Computed values

According to PBE, Ti3Co3Ge2Si in P-6 (+2% biaxial strain in the (0001) plane) has a density of states within about 0.2 eV of the Fermi level of 0.911 states/eV per atom.